Calculated properties

Q: What does r2SCAN+rVV10 give for orthorhombic K2ZnPo2 [Ibam]?
A: The mean Bader charge on potassium atoms is 0.79 e, the mean Bader charge on zinc atoms is 0.43 e and the mean Bader charge on polonium atoms is -1.00 e.

Q: What does r²SCAN give for orthorhombic ScCoSi3 [Cmmm]?
A: The elastic stiffness constant C11 is 250 GPa, the elastic stiffness constant C12 is 94.8 GPa, the elastic stiffness constant C13 is 72.0 GPa, the elastic stiffness constant C22 is 327 GPa, the elastic stiffness constant C23 is 68.8 GPa and the elastic stiffness constant C33 is 220 GPa.